hybrid DFT (HSE06) run on Al_In near the a-HfO2/a-In3GaZn2O8 interface, at a depth of 3.3 Å in amorphous In3GaZn2O8 from interface 1 (remark: one site in one model; the glass itself may hold the carrier; includes a wider rearrangement of the stack; this method missed its lab check) finished: transition level above valence band of amorphous In3GaZn2O8 (+2/0) = 0.75 eV
HISS run on O-deficient site (V_O) with added S close to the a-Al2O3/a-In3GaZn2O8 interface, at a depth of 0.4 Å in amorphous In3GaZn2O8 from interface 1 (remark: one site in one model; a metastable level in HSE06; the same calculation in HSE06 missed its lab check) finished: transition level above valence band of amorphous In3GaZn2O8 (+1/0) = 1.54 eV